formula  case  method  remark  Hf 4f7/2 BE shift from the substrate signal [eV]
hydroxylated m-HfO₂(1̄11) with terminal and bridging OH coverages of 2.3 and 2.3 nm⁻²  surface Hf atom (bonded to 6 O, and to O of the adsorbate; 1.5 Å below the adsorbate-free surface's top heavy atom) beside the adsorbed product of the step O-AlMe(OiPr)* + H2O → O-Al(OH)(OiPr)* + CH4 (earlier: AlMe2(OiPr) monomer binds at O-H and loses Me as CH4), θ = 0.76 nm⁻²  PBEsol ΔSCF on r2SCAN+rVV10 geometries  its lab check passed, but had no case like this; the product may have lower forms; less sure for a transition metal in a compound  0.22